| Crystal | Space group | Theory | Long-wavelength refractive index | ε∞ | Real part of the complex refractive index at 589 nm | Δn (long-wavelength limit) | Δn at 589 nm | Vd |
|---|---|---|---|---|---|---|---|---|
| C4H7O2N | P21, #4 | r2SCAN+rVV10 shifted to the HSE06 gap | 1.59 | 2.53 | 1.60 | 0.103 | 0.109 | 64 |